Simulation summary

Li2SrGeS4 (I-42m) by r2SCAN → calculated band-gap energy 2.56 eV [measured: band gap 3.75 eV (tetragonal)]
Cu1 Ni1 S4 (P21/c, No. 14) by PBE → average volume per atom 15.7 Å^3/atom